Simulation summary

We ran r2SCAN, from the optical spectrum on Hf5Si3N in P63/mcm and found that its ω$_p$,intra is 2.85 eV.
We ran r2SCAN, from the optical spectrum on SrPdGa$_3$ in Cmcm, #63 and found that its ω$_p$,intra is 4.11 eV.
When YTh$_3$ in C2/m, #12 is calculated with r2SCAN+rVV10, from the optical spectrum, the ω$_p$,intra is 5.08 eV.
We ran r2SCAN+rVV10, from the optical spectrum on Ba$_2$InPb in Amm2, #38 and found that its ω$_p$,intra is 1.74 eV.
When HfTa$_3$Si$_2$ in Fmm2, #42 is calculated with r2SCAN, from the optical spectrum, the ω$_p$,intra is 3.89 eV.
When Pd$_{13}$Ge$_2$ in P$\bar{1}$, #2 is calculated with r2SCAN+rVV10, from the optical spectrum, the ω$_p$,intra is 3.87 eV.
We ran r2SCAN, from the optical spectrum on CaMgAl in Cmcm and found that its ω$_p$,intra is 4.44 eV.
When Sc5Sb4S in R-3m is calculated with r2SCAN+rVV10, from the optical spectrum, the ω$_p$,intra is 2.71 eV.
When Ca$_2$Al$_3$Sn in R$\bar{3}$m, #166 is calculated with r2SCAN, from the optical spectrum, the ω$_p$,intra is 5.07 eV.
When Zr$_6$Sn$_2$O in P4/mnc, #128 (wavelength: 555, thickness: 200) is calculated with PBEsol, from the optical spectrum, the ω$_p$,intra is 2.26 eV.
When ScNb$_2$C$_3$ in Pnma, #62 is calculated with r2SCAN, from the optical spectrum, the ω$_p$,intra is 4.11 eV.
We ran r2SCAN, from the optical spectrum on AlZr$_4$N$_3$ in P6$_3$/mmc, #194 and found that its ω$_p$,intra is 2.58 eV.